Simulation summary

* cassiterite (SnO₂), Sn vacancy defect, charge -2, spin 1, about Ci symmetry, nucleus: Sn with 6 O at 1.93 to 2.12 Å, 2.1 Å from the atom with the most spin, mean of 2 alike: PBEsol on HSE06 geometries (remark: this charge is never the stable one; the isotropic part lacks core polarization) isotropic ¹¹⁹Sn hyperfine coupling a 112 MHz, axial ¹¹⁹Sn hyperfine coupling b (A∥ = a + 2b) 2.38 MHz